DFT results

hexagonal YAgO2 (space group #194), +2.4% (0001) biaxial strain
functional: optB88-vdW
volume: 17 Å³/atom

monoclinic ordered GaSe0.625S0.375 (space group #6)
functional: LDA
remark: doubtful: it includes the strain energy of another functional's geometry
formation energy: -0.7 eV/atom

orthorhombic ordered PbS0.25Se0.5Te0.25 (space group #25)
functional: GFN1-xTB (tight binding)
shear modulus (Hill average): 21.99 GPa
Young's modulus (Hill average): 58.33 GPa
Poisson's ratio (Hill average): 0.326
longitudinal speed of sound in a polycrystal: 3.127 km/s
transverse speed of sound in a polycrystal: 1.588 km/s
elastic Debye temperature: 176.0 K

In3PSb2 (space group I-4m2)
functional: RPBE
remark: without LO-TO splitting
highest zone-center phonon: 259 cm-1

baddeleyite-type TaNO, +1% [100] uniaxial strain
functional: HSE06@PBE
calculated band gap: 3.3 eV
expt.: unstrained TaNO (P21/c): band gap = 2.4 eV

trigonal Zr2Si4C3Ge3 (space group #156)
functional: GGA-PBEsol
volume: 17 Å³/atom

CdHgSTe (space group R3m), at 1.5 GPa
functional: r²SCAN
remark: without LO-TO splitting
highest zone-center phonon: 265 cm-1

monoclinic ordered Y3Sc0.5Al0.5N4 (space group #10), +0.5% [100] uniaxial strain
functional: PET-MAD-S 1.6 (machine-learned potential)
volume: 14 Å³/atom

rhombohedral Bi2RuFeO6 (space group #146), biaxially strained by -3% in the (11-20) plane, cell otherwise fixed
functional: GGA-PBE
density of states within about 0.2 eV of the Fermi level: 0.567 states/eV per atom
spin polarisation near the Fermi level: 21.82 %
largest spin moment on one atom: 3.418 μB

orthorhombic Fe5Ni3 (space group #65), +1.2% (100) biaxial strain
functional: LDA
remark: doubtful
longest distance from Fe to its first shell of neighbours: 2.471 Å
strain normal to the (100) plane: -0.552 %

orthorhombic Cs2PbSe3 (space group #63), constrained to the Cs2PbS3 lattice
functional: GGA-PBEsol
mean distance to the nearest neighbour: 2.885 Å
mean distance from the Se site to its first shell of neighbours: 2.702 Å

orthorhombic Eu3Ag8Sn3 (space group #58)
functional: PBE+U
magnetic moment: 1.5 μB/atom